crystal; symmetry; case; theory; remark; result
strontium hexafluorozirconate; Cmme; sulfur substitutional on fluorine, Wyckoff position 8m (0, 0.08, 0.15); r2SCAN with HSE06 band edges; further charges may be stable; "transition level above valence band (+3/+1) 3.37 eV; transition level below conduction band (+3/+1) 5.35 eV; transition level above valence band (+1/0) 4.09 eV; transition level below conduction band (+1/0) 4.63 eV; transition level above valence band (0/-1) 4.29 eV; transition level below conduction band (0/-1) 4.43 eV"
Ba6SnNb4O18; R-3m; F on O's site, site 18h at 0.16 0.84 0.53; r2SCAN with HSE06 band edges; further charges may be stable; emission width at 300 K (hole capture at charge 0) 0.55 eV
Al2GeSe; I-42d; interstitial Se, in the growth that favours it most; r2SCAN with HSE06 band edges; further charges may be stable; "formation energy with Fermi level at valence band top (charge 0) 2.87 eV; formation energy with Fermi level at valence band top (charge -1) 4.76 eV; formation energy with Fermi level at valence band top (charge -2) 6.22 eV"
BiSbMgO₆; P4₂/mnm; randomly mixed alloy; r²SCAN; -; volume 11.9 Å³/atom
Hf₃ZrO₈ (hafnium zirconium oxide); P1̄; dysprosium substitutional on zirconium, under the most favorable growth conditions for the defect; r2SCAN with HSE06 band edges; -; "formation energy with Fermi level at valence band top (charge +1) 1.31 eV; formation energy with Fermi level at valence band top (charge 0) 1.90 eV; formation energy with Fermi level at valence band top (charge -1) 2.66 eV"
ZnLaPO; P4/nmm; nickel substitutional on zinc; r2SCAN with HSE06 band edges; further charges may be stable; "transition level above valence band (0/-1) 0.80 eV; transition level below conduction band (0/-1) 0.63 eV; transition level above valence band (-1/-2) 1.21 eV; transition level below conduction band (-1/-2) 0.22 eV"
Y₂FeAl₄Ge₂ (yttrium iron aluminum germanide); I4/mmm; (101)-oriented surface, Al termination above Ge; r²SCAN; -; surface energy 1.53 J/m2
intermetallic Mg₆In₅Sn(011) slab; Immm; half a plane of Mg termination above Sn; r²SCAN; -; work function 3.90 eV
NdCoGe₃ (neodymium cobalt germanide); I4mm; (001)-oriented surface, Co termination above 2 Ge; r²SCAN; -; work function 4.37 eV
Sc0.375Y0.625AlO3; Pnma; random alloy; HSE; -; calculated band gap 6.53 eV
BaMg₂Si₂ (barium magnesium silicide); I4/mmm; (101)-oriented surface, Ba termination above Mg; r²SCAN; -; work function 2.15 eV
GaAgSiSe₄; I4̄; nitrogen substitutional on selenium, under the most favorable growth conditions for the defect; r2SCAN+rVV10 with HSE06 band edges; -; "formation energy with Fermi level at valence band top (charge +1) 4.07 eV; formation energy with Fermi level at valence band top (charge 0) 3.38 eV; formation energy with Fermi level at valence band top (charge -1) 3.52 eV"